Calculated properties

the reaction WCl5* → WCl4* + Cl* on Si-terminated tetragonal WSi2(112) precovered with 14.5 Si per nm², 1.24 nm² cell by rev-vdW-DF2 (remark: this method missed its lab check on clean surfaces' barriers; the surface itself rearranges; an adsorbed state may be short-lived; the search may have missed a lower arrangement of the layer) -> E_a of the reverse step, with the products adsorbed apart as the reference 1.03 eV
dissociation of adsorbed CH3 into adsorbed CH2 and H on Mo(110) with 5.3 preadsorbed CH3 per nm², A = 1.12 nm² by rev-vdW-DF2 (remark: this method missed its lab check on clean surfaces' barriers; the layer rearranges into a higher form than its reference, and a lower one may exist) -> E_a of the reverse step, with the products adsorbed apart as the reference 1.04 eV